First-principles data

3C-CSi, Sc_{C}, net charge +1, off-centre Sc in the optimised geometry, akin to an interstitial with an adjacent vacancy, scattering by mobile carriers omitted
functional: r2SCAN + T-matrix and Boltzmann transport
remark: this method missed its lab check on dopants that give free carriers; the defect's scattering is probably a little low; may not be converged in the phonon mesh; rough, as it's largely extrapolated to long waves
lattice thermal conductivity at 300 K (1e21 defects/cm³): 79.7 W/(m K)